Computed values

CoSi2 in Fm-3m, Nb on Co's site by r2SCAN (remark: not checked against measurements) => dissolution energy of Nb with elemental bulk Nb and Co as reference states 2.64 eV